Computed values

Mg_6 cluster on the clean GaAs(110) surface, lowest-energy structure found, unreacted with the surface
functional: PBEsol
remark: the same calculation in r2SCAN+rVV10 missed its lab check; the flat form isn't level
cluster binding energy per atom vs. separated adatoms on the surface (positive = bound): 0.06 eV
single-atom removal energy, referenced to an isolated adatom on the surface: 0.01 eV
E_form per atom (vs. bulk metal): 0.13 eV
cluster binding energy per atom with respect to atoms in vacuum (> 0 if bound): 1.59 eV
binding energy relative to separate adsorbed clusters of 3 and 3 atoms (positive if bound): 0.29 eV

scission of the Si-N bond of Si(NH₂)₂(OH)-NHSiH₃ (a Si3N4 model cluster) by OH⁻ in aqueous solution, 6 additional explicit H₂O, etchant at 1 mol L⁻¹, associative reaction path
functional: LC-ωPBE-D3(BJ)/SMD//B3LYP-D4
remark: this method missed its lab check; ωB97M-V's Si-N barriers are far below those from measured etch rates
overall free-energy barrier ΔG‡ (25 °C, largest climb from the reactants or any earlier minimum): 57.4 kJ mol⁻¹
lg(k/s⁻¹) per bond from Eyring theory at 25 °C and c(etchant) = 1 mol/L: 2.7